Calculated properties

second transition state for Ge–O bond cleavage in Ge(OH)-OGeOH (GeO cluster model) by HF in aqueous solution, 3 further explicit waters, etchant at 1 mol/L, associative path; at this point: 2 H transfers / B3LYP-D4/C-PCM / internuclear distance of the scissile Ge–O bond to the leaving group: 1.906 angstrom / imaginary frequency (absolute value): 421 1/cm
first transition state in the aqueous cleavage of the Ge-O bond of Ge(OH)3-OSiH3 (a cluster model of SiGe's oxide) by HF, no further explicit waters, etchant at 1 mol/L, associative path; at this point: Ge-F forms and H transfer / B3LYP-D4/C-PCM / internuclear distance of the scissile Ge–O bond to the leaving group: 1.758 angstrom / imaginary frequency (absolute value): 331 1/cm / interatomic distance r(Ge-F) for the developing bond: 2.354 angstrom / ∠(incoming group···central atom–leaving group): 165 degrees
first intermediate in the cleavage of the Ge–O bond of the GeO cluster model Ge(OH)-OGeOH by HCl in aqueous solution, 3 further explicit waters, etchant at 1 mol/L, its parts already together, associative path; at this point: adduct / B3LYP-D4/C-PCM / internuclear distance of the scissile Ge–O bond to the leaving group: 1.837 angstrom
second intermediate in Ge–O bond cleavage of Ge(OH)$_{3}$-OGe(OH)$_{3}$ (GeO$_{2}$ cluster model) by H$_{3}$PO$_{4}$ in water, 4 further explicit waters, etchant at 1 mol/L, associative path; at this point: adduct / B3LYP-D4/C-PCM / internuclear distance of the scissile Ge–O bond to the leaving group: 2.074 angstrom
the intermediate in the aqueous cleavage of the Ge-O bond of Ge(OH)3-OSiH3 (a cluster model of SiGe's oxide) by water, 1 further explicit water, in pure water, associative path; at this point: adduct / B3LYP-D4/C-PCM / internuclear distance of the scissile Ge–O bond to the leaving group: 1.823 angstrom
the fourth transition state in the aqueous cleavage of the Ge-O bond of Ge(OH)F2-OSiH3 (a cluster model of SiGe's oxide) by HF, 3 further explicit waters, etchant at 1 mol/L, associative path; at this point: Ge-O breaks / B3LYP-D4/C-PCM / internuclear distance of the scissile Ge–O bond to the leaving group: 3.034 angstrom / imaginary frequency (absolute value): 52 1/cm
second transition state for cleavage of the Ge–O bond in the GeO cluster model Ge(OH)-OGeOH by OH⁻ in water, 3 further explicit waters, etchant at 1 mol/L, associative path; at this point: 2 H transfers / B3LYP-D4/C-PCM / internuclear distance of the scissile Ge–O bond to the leaving group: 2.095 angstrom / imaginary frequency (absolute value): 883 1/cm
the fourth transition state in the aqueous cleavage of the Ge-O bond of GeF3-OSi(OH)3 (a cluster model of a silicate of Ge) by HCl, 3 further explicit waters, etchant at 1 mol/L, its parts already together, associative path; at this point: H transfer / B3LYP-D4/C-PCM / internuclear distance of the scissile Ge–O bond to the leaving group: 2.135 angstrom / imaginary frequency (absolute value): 264 1/cm